Simulation summary

| formula | system | method | remark | solute binding energy relative to a substitutional site in bulk Ir, negative if bound [eV] |
|---|---|---|---|---|
| Ti solute at the Σ5(310)[001] STGB in fcc Ir | on the Ir site under the strongest compression, 1 solute/0.94 nm² | r²SCAN | this method missed its lab check | -0.24 |